[DFT-r2SCAN] the Σ7 (321)[-111] symmetric tilt grain boundary in rock-salt TiC (remark: not checked against measurements): W_sep (to plain, relaxed crystal faces) = 5.35 J m-2, perfect-crystal cleavage energy for the planes of the boundary = 7.90 J m-2
[DFT-r2SCAN] (31-43) twin in WC-type TaN (remark: not checked against measurements; a lower structure may exist): W_sep (to plain, relaxed crystal faces) = 3.35 J m-2
[DFT-r2SCAN] (11-24) twin in WC-type MoP (remark: not checked against measurements): W_sep (to plain, relaxed crystal faces) = 3.48 J m-2, perfect-crystal cleavage energy for the planes of the boundary = 5.31 J m-2
[DFT-r2SCAN] the Σ73 (1 1 12)[1-10] symmetric tilt grain boundary in bcc W (remark: not checked against measurements; may depend on the cell's size): W_sep (to plain, relaxed crystal faces) = 6.33 J m-2
[DFT-r2SCAN] asymmetric Σ9 (771)/(-5-57) grain boundary with tilt axis [1-10] in face-centered cubic aluminum (remark: not checked against measurements): W_sep (to plain, relaxed crystal faces) = 1.51 J m-2, perfect-crystal cleavage energy for the planes of the boundary = 2.11 J m-2
[DFT-r2SCAN] Σ35 (513)[11-2] symmetric tilt grain boundary in rock-salt MgO (remark: not checked against measurements): W_sep (to plain, relaxed crystal faces) = 3.40 J m-2, perfect-crystal cleavage energy for the planes of the boundary = 5.86 J m-2
[DFT-r2SCAN] Σ3 [1-10]((55-7)/(-1-13)) asymmetric tilt GB of fcc Au (remark: not checked against measurements; a lower structure may exist; may depend on the cell's size): W_sep (to plain, relaxed crystal faces) = 1.71 J m-2
[DFT-r2SCAN] Σ99 (7 7 10)[1-10] symmetric tilt grain boundary in bcc Ta (remark: not checked against measurements; may depend on the cell's size): W_sep (to plain, relaxed crystal faces) = 4.64 J m-2
[DFT-r2SCAN] (21-33) twin boundary of hexagonal close-packed Hf (remark: not checked against measurements; may depend on the cell's size): W_sep (to plain, relaxed crystal faces) = 3.30 J m-2
[DFT-r2SCAN] Σ85 (920)[001] symmetric tilt grain boundary in fcc Rh (remark: not checked against measurements): W_sep (to plain, relaxed crystal faces) = 3.92 J m-2, perfect-crystal cleavage energy for the planes of the boundary = 5.57 J m-2
[DFT-r2SCAN] bcc Fe Σ19[-111](532) STGB (remark: not checked against measurements; r2SCAN probably overstates its magnetism; may depend on the cell's size): W_sep (to plain, relaxed crystal faces) = 4.18 J m-2
[DFT-r2SCAN] the Σ83 (119)[1-10] symmetric tilt grain boundary in rock-salt TaC (remark: not checked against measurements): W_sep (to plain, relaxed crystal faces) = 2.22 J m-2, perfect-crystal cleavage energy for the planes of the boundary = 4.26 J m-2